Calculated properties

binary-encounter-Bethe (BEB) theory on G0W0 levels//ωB97X-D3(BJ) predicts that gaseous MoO2Cl2(SMe2) (name: dichloro(dimethyl sulfide)dioxomolybdenum) (remark: not checked against measurements) has an electron-impact total ionization cross section (TICS) at 12 eV of 0.538 Å², an electron-impact total ionization cross section (TICS) at 15 eV of 3.07 Å², an electron-impact total ionization cross section (TICS) at 20 eV of 8.54 Å², an electron-impact total ionization cross section (TICS) at 30 eV of 16.2 Å², an electron-impact total ionization cross section (TICS) at 50 eV of 22.6 Å² and an electron-impact total ionization cross section (TICS) at 70 eV of 24.0 Å².
binary-encounter-Bethe (BEB) theory on G0W0 levels//ωB97X-D3(BJ) predicts that gaseous SnMe3Cl (name: chlorotrimethyltin) (remark: not checked against measurements) has an electron-impact total ionization cross section (TICS) at 12 eV of 0.587 Å², an electron-impact total ionization cross section (TICS) at 15 eV of 2.59 Å², an electron-impact total ionization cross section (TICS) at 20 eV of 6.94 Å², an electron-impact total ionization cross section (TICS) at 30 eV of 12.7 Å², an electron-impact total ionization cross section (TICS) at 50 eV of 16.8 Å² and an electron-impact total ionization cross section (TICS) at 70 eV of 17.3 Å².
binary-encounter-Bethe (BEB) theory on Hartree-Fock orbitals with an ωB97M-V threshold gives gaseous ZrCl3(OiPr) (name: trichloro(isopropoxo)zirconium) (remark: not checked against measurements) an electron-impact total ionization cross section (TICS) at 12 eV of 0.201 Å² and an electron-impact total ionization cross section (TICS) at 15 eV of 1.92 Å².
binary-encounter-Bethe (BEB) theory on G0W0 levels//ωB97X-D3(BJ) predicts that gaseous NiOBr (name: bromooxonickel) (remark: not checked against measurements) has an electron-impact total ionization cross section (TICS) at 12 eV of 0.316 Å², an electron-impact total ionization cross section (TICS) at 15 eV of 1.52 Å², an electron-impact total ionization cross section (TICS) at 20 eV of 3.47 Å², an electron-impact total ionization cross section (TICS) at 30 eV of 6.00 Å², an electron-impact total ionization cross section (TICS) at 50 eV of 8.17 Å² and an electron-impact total ionization cross section (TICS) at 70 eV of 8.74 Å².
binary-encounter-Bethe (BEB) theory on G0W0 levels//ωB97X-D3(BJ) gives gaseous BMe2F (name: fluorodimethylborane) (remark: not checked against measurements) an electron-impact total ionization cross section (TICS) at 12 eV of 0.0329 Å², an electron-impact total ionization cross section (TICS) at 15 eV of 0.469 Å², an electron-impact total ionization cross section (TICS) at 20 eV of 2.35 Å², an electron-impact total ionization cross section (TICS) at 30 eV of 5.40 Å², an electron-impact total ionization cross section (TICS) at 50 eV of 8.11 Å² and an electron-impact total ionization cross section (TICS) at 70 eV of 8.85 Å².
binary-encounter-Bethe (BEB) theory on G0W0 levels//ωB97X-D3(BJ) gives gaseous Si(iPr)Cl3 (name: trichloro(isopropyl)silane) (remark: not checked against measurements) an electron-impact total ionization cross section (TICS) at 12 eV of 0.129 Å², an electron-impact total ionization cross section (TICS) at 15 eV of 2.32 Å², an electron-impact total ionization cross section (TICS) at 20 eV of 7.51 Å², an electron-impact total ionization cross section (TICS) at 30 eV of 14.8 Å², an electron-impact total ionization cross section (TICS) at 50 eV of 20.5 Å² and an electron-impact total ionization cross section (TICS) at 70 eV of 21.5 Å².
binary-encounter-Bethe (BEB) theory on G0W0 levels//ωB97X-D3(BJ) gives gaseous SiCl3Br (name: bromotrichlorosilane) (remark: not checked against measurements) an electron-impact total ionization cross section (TICS) at 12 eV of 0.124 Å², an electron-impact total ionization cross section (TICS) at 15 eV of 2.02 Å², an electron-impact total ionization cross section (TICS) at 20 eV of 6.22 Å², an electron-impact total ionization cross section (TICS) at 30 eV of 11.7 Å², an electron-impact total ionization cross section (TICS) at 50 eV of 15.9 Å² and an electron-impact total ionization cross section (TICS) at 70 eV of 16.5 Å².
binary-encounter-Bethe (BEB) theory on G0W0 levels//ωB97X-D3(BJ) gives gaseous TiCl(OMe)3 (name: chlorotrimethoxotitanium) (remark: not checked against measurements) an electron-impact total ionization cross section (TICS) at 12 eV of 0.538 Å², an electron-impact total ionization cross section (TICS) at 15 eV of 2.74 Å², an electron-impact total ionization cross section (TICS) at 20 eV of 7.26 Å², an electron-impact total ionization cross section (TICS) at 30 eV of 14.0 Å², an electron-impact total ionization cross section (TICS) at 50 eV of 19.8 Å² and an electron-impact total ionization cross section (TICS) at 70 eV of 21.4 Å².
binary-encounter-Bethe (BEB) theory on G0W0 levels//ωB97X-D3(BJ) gives gaseous GeMe3(NCO) (name: (isocyanato)trimethylgermane) (remark: not checked against measurements) an electron-impact total ionization cross section (TICS) at 12 eV of 0.366 Å², an electron-impact total ionization cross section (TICS) at 15 eV of 1.68 Å², an electron-impact total ionization cross section (TICS) at 20 eV of 5.62 Å², an electron-impact total ionization cross section (TICS) at 30 eV of 11.4 Å², an electron-impact total ionization cross section (TICS) at 50 eV of 16.2 Å² and an electron-impact total ionization cross section (TICS) at 70 eV of 17.3 Å².
binary-encounter-Bethe (BEB) theory on G0W0 levels//ωB97X-D3(BJ) gives gaseous GaCl2(OSiH3) (name: dichloro(siloxo)gallium) (remark: not checked against measurements) an electron-impact total ionization cross section (TICS) at 12 eV of 0.0233 Å², an electron-impact total ionization cross section (TICS) at 15 eV of 1.61 Å², an electron-impact total ionization cross section (TICS) at 20 eV of 5.12 Å², an electron-impact total ionization cross section (TICS) at 30 eV of 9.85 Å², an electron-impact total ionization cross section (TICS) at 50 eV of 13.7 Å² and an electron-impact total ionization cross section (TICS) at 70 eV of 14.5 Å².
binary-encounter-Bethe (BEB) theory on G0W0 levels//ωB97X-D3(BJ) gives gaseous SnBr3I (name: tribromoiodotin) (remark: not checked against measurements) an electron-impact total ionization cross section (TICS) at 12 eV of 1.13 Å², an electron-impact total ionization cross section (TICS) at 15 eV of 5.09 Å², an electron-impact total ionization cross section (TICS) at 20 eV of 10.8 Å², an electron-impact total ionization cross section (TICS) at 30 eV of 17.4 Å², an electron-impact total ionization cross section (TICS) at 50 eV of 21.3 Å² and an electron-impact total ionization cross section (TICS) at 70 eV of 21.2 Å².
binary-encounter-Bethe (BEB) theory on Hartree-Fock orbitals with an ωB97M-V threshold predicts that gaseous MnO2 (name: manganese dioxide) (remark: not checked against measurements; its ionization threshold is unsure) has an electron-impact total ionization cross section (TICS) at 12 eV of 0.179 Å², an electron-impact total ionization cross section (TICS) at 15 eV of 0.590 Å², an electron-impact total ionization cross section (TICS) at 20 eV of 1.51 Å² and an electron-impact total ionization cross section (TICS) at 30 eV of 3.13 Å².
binary-encounter-Bethe (BEB) theory on Hartree-Fock orbitals with an ωB97M-V threshold gives gaseous MnO2Cl (name: chlorodioxomanganese) (remark: not checked against measurements; its ionization threshold is unsure; Hartree-Fock's electronic state differs from DFT's, so it's rougher; a ground state's spin is unsure) an electron-impact total ionization cross section (TICS) at 12 eV of 0.0165 Å².
binary-encounter-Bethe (BEB) theory on G0W0 levels//ωB97X-D3(BJ) predicts that gaseous C2F5Br (name: bromopentafluoroethane) (remark: not checked against measurements) has an electron-impact total ionization cross section (TICS) at 12 eV of 0.0170 Å², an electron-impact total ionization cross section (TICS) at 15 eV of 0.695 Å², an electron-impact total ionization cross section (TICS) at 20 eV of 2.38 Å², an electron-impact total ionization cross section (TICS) at 30 eV of 6.06 Å², an electron-impact total ionization cross section (TICS) at 50 eV of 10.0 Å² and an electron-impact total ionization cross section (TICS) at 70 eV of 11.6 Å².
binary-encounter-Bethe (BEB) theory on G0W0 levels//ωB97X-D3(BJ) gives gaseous TiCl4(SMe2) (name: tetrachloro(dimethyl sulfide)titanium) (remark: not checked against measurements) an electron-impact total ionization cross section (TICS) at 12 eV of 0.673 Å², an electron-impact total ionization cross section (TICS) at 15 eV of 4.18 Å², an electron-impact total ionization cross section (TICS) at 20 eV of 10.8 Å², an electron-impact total ionization cross section (TICS) at 30 eV of 19.7 Å², an electron-impact total ionization cross section (TICS) at 50 eV of 26.4 Å² and an electron-impact total ionization cross section (TICS) at 70 eV of 27.5 Å².
binary-encounter-Bethe (BEB) theory on G0W0 levels//ωB97X-D3(BJ) predicts that gaseous c-C5HF7 (name: 1,3,3,4,4,5,5-heptafluorocyclopentene) (remark: not checked against measurements) has an electron-impact total ionization cross section (TICS) at 12 eV of 0.00862 Å², an electron-impact total ionization cross section (TICS) at 15 eV of 0.342 Å², an electron-impact total ionization cross section (TICS) at 20 eV of 2.06 Å², an electron-impact total ionization cross section (TICS) at 30 eV of 6.80 Å², an electron-impact total ionization cross section (TICS) at 50 eV of 12.3 Å² and an electron-impact total ionization cross section (TICS) at 70 eV of 14.7 Å².
binary-encounter-Bethe (BEB) theory on G0W0 levels//ωB97X-D3(BJ) gives gaseous SiFBrI2 (name: bromofluorodiiodosilane) (remark: not checked against measurements) an electron-impact total ionization cross section (TICS) at 12 eV of 1.21 Å², an electron-impact total ionization cross section (TICS) at 15 eV of 4.27 Å², an electron-impact total ionization cross section (TICS) at 20 eV of 8.73 Å², an electron-impact total ionization cross section (TICS) at 30 eV of 14.3 Å², an electron-impact total ionization cross section (TICS) at 50 eV of 17.8 Å² and an electron-impact total ionization cross section (TICS) at 70 eV of 18.0 Å².
binary-encounter-Bethe (BEB) theory on G0W0 levels//ωB97X-D3(BJ) predicts that gaseous SiF2 (name: silicon difluoride) (remark: not checked against measurements) has an electron-impact total ionization cross section (TICS) at 12 eV of 0.0859 Å², an electron-impact total ionization cross section (TICS) at 15 eV of 0.400 Å², an electron-impact total ionization cross section (TICS) at 20 eV of 1.22 Å², an electron-impact total ionization cross section (TICS) at 30 eV of 2.82 Å², an electron-impact total ionization cross section (TICS) at 50 eV of 4.35 Å² and an electron-impact total ionization cross section (TICS) at 70 eV of 4.89 Å².
binary-encounter-Bethe (BEB) theory on Hartree-Fock orbitals with an ωB97M-V threshold gives gaseous ZrOF2 (name: difluorooxozirconium) (remark: not checked against measurements) an electron-impact total ionization cross section (TICS) at 12 eV of 0.0437 Å², an electron-impact total ionization cross section (TICS) at 15 eV of 0.450 Å² and an electron-impact total ionization cross section (TICS) at 20 eV of 1.56 Å².
binary-encounter-Bethe (BEB) theory on G0W0 levels//ωB97X-D3(BJ) gives gaseous Sb(OH)3 (name: trihydroxoantimony) (remark: not checked against measurements) an electron-impact total ionization cross section (TICS) at 12 eV of 0.171 Å², an electron-impact total ionization cross section (TICS) at 15 eV of 1.19 Å², an electron-impact total ionization cross section (TICS) at 20 eV of 3.25 Å², an electron-impact total ionization cross section (TICS) at 30 eV of 6.35 Å², an electron-impact total ionization cross section (TICS) at 50 eV of 9.16 Å² and an electron-impact total ionization cross section (TICS) at 70 eV of 9.97 Å².
binary-encounter-Bethe (BEB) theory on Hartree-Fock orbitals with an ωB97M-V threshold gives gaseous CoH2F (name: fluorodihydridocobalt) (remark: not checked against measurements; its ionization threshold is unsure; a ground state's spin is unsure; a species has a lower, rearranged form) an electron-impact total ionization cross section (TICS) at 12 eV of 0.0626 Å² and an electron-impact total ionization cross section (TICS) at 15 eV of 0.337 Å².